Task: estimate the PBEsol result for a neutral Ru-on-In antisite (14-fold site) in YRuIn3 (Pm-3m) (30-atom cell, from the pure elements) (remark: doubtful).
Answer: E_form 1.57 eV

Task: estimate the BEEF-vdW result for boron-site oxygen (next to 5 B and 1 C) in B₁₃C₂ (R3̄m) (1 in every 52 substituted).
Answer: DOS within ~0.4 eV of EF 0.135 states/eV per atom

Q: What does PBEsol give for Bi3SbS6 (Cmc21)?
A: The volume is 25.4 Å³/atom.

Task: estimate the HSE06 result for MnCoAlB₂(010) surface (Amm2) (10.1 Å thick film) (remark: doubtful: it includes the strain energy of another functional's geometry).
Answer: E_surf 3.17 J m⁻²